DFT results

Q: What does r2SCAN+rVV10 give for RbBS$_2$ [R3m]?
A: The formation energy per atom is -0.92 eV/atom.

Q: What does r2SCAN+rVV10 give for CrB-type ScSi?
A: The formation energy per atom is -0.89 eV/atom.